## orthorhombic CoHoSi₂ (space group Cmcm), (131) surface plane, no spin
r²SCAN results
surface energy: 1.6 J m⁻²

## monoclinic V₃ZrO₉ (space group C2/c)
a symmetry test for piezoelectricity results
maximum energy harvesting figure of merit e31,f²/ε: 0.0 GPa
hydrostatic piezoelectric charge coefficient: 0.0 pC/N
max. piezoelectric shear coefficient d_shear: 0.0 pC/N
maximum thickness-shear electromechanical coupling coefficient k²: 0.0 %

## Sr3TiTa4O15 (space group Pc)
r²SCAN results
E_form: -3.3 eV atom⁻¹

## Rb2Pb2Pt2O7 (space group P-1)
HSE results
E_form: -0.9 eV atom⁻¹

## tetragonal BeHgTe₂ (space group I-42d)
Boltzmann equation in r²SCAN+rVV10 results
fractional contribution of intermode tunnelling to κph at T = 300 K from the phonon Boltzmann equation in r2SCAN: 5.22 %
ratio of largest to smallest principal lattice thermal conductivity at 300 K from the phonon Boltzmann equation at the r²SCAN level: 1.12
300 K lattice thermal conductivity (LTC) in the lowest-κ direction from r2SCAN Boltzmann transport calculations: 1.57 W/(m·K)
average frequency-normalised phonon linewidth at 300 K (Boltzmann transport, r2SCAN): 2.41 %
mean phonon thermal conductivity κph at 300 K calculated using r2SCAN with van der Waals corrections: 1.7 W/(m·K)

## rhombohedral IrCa₄O₆ (space group R-3c)
r²SCAN, with independent particles results
imaginary part of the film's refractive index at 365 nm: 0.25
thin-film refractive index (n) at λ = 365 nm: 2.29

## tetragonal SnPr₄Te₃ (space group I4/mmm), (105) surface plane
r²SCAN results
workfunction: 3.1 eV

## orthorhombic Sc₃As₂S (space group Immm), (103) surface plane
r²SCAN results
workfunction: 3.4 eV

## cubic MnCd₆O₈ (space group Fm-3m)
r²SCAN results
mass per unit volume: 7.17 g/cm^3
energy relative to the most stable decomposition products: 21 meV per atom
E_coh: 3.57 eV atom⁻¹

## Ti4Zn2O (space group Fd-3m), (331) surface
r²SCAN results
surface energy: 2.0 J m⁻²

## NiO (space group Fm-3m)
HSE results
total magnetic moment per atom: 0.0 μ_B/atom

## monoclinic InZnAgSe₃ (space group Cm)
r²SCAN results
total magnetic moment per atom: 0.0 μ_B/atom